DFT results

[DFT (r2SCAN)] SrPrCrO4 in I4mm, #107: density ρ = 6.25 g/cm³, E_compound − E_competing phases = -28 meV atom⁻¹
[r²SCAN+rVV10] Rb2LiSbCl6 in P-3m1, #164: density ρ = 3.09 g/cm³, atomisation energy per atom = 3.19 eV atom⁻¹
[DFT (r2SCAN)] CuNi2O4 in P2/m, #10: density ρ = 5.77 g/cm³, atomisation energy per atom = 4.46 eV atom⁻¹
[DFT (r2SCAN)] CsSnIBr2 in P4/mbm: density ρ = 4.32 g/cm³, E_compound − E_competing phases = 2 meV atom⁻¹, atomisation energy per atom = 2.83 eV atom⁻¹
[DFT (r2SCAN)] SrPt2Si2 in I4/mmm, #139: density ρ = 9.55 g/cm³, E_compound − E_competing phases = 90 meV atom⁻¹, atomisation energy per atom = 5.41 eV atom⁻¹, density of states at the Fermi level = 0.47 per eV per atom
[r²SCAN+rVV10] HfTe in P-6m2, #187: density ρ = 10.97 g/cm³, E_compound − E_competing phases = 9 meV atom⁻¹, atomisation energy per atom = 5.41 eV atom⁻¹, density of states at the Fermi level = 0.09 per eV per atom
[DFT (r2SCAN)] rock-salt TbSe in Fm-3m: density ρ = 8.24 g/cm³, density of states at the Fermi level = 0.47 per eV per atom
[r²SCAN+rVV10] LiTlAl2Te4 in I422: density ρ = 5.51 g/cm³, E_compound − E_competing phases = 71 meV atom⁻¹, atomisation energy per atom = 3.30 eV atom⁻¹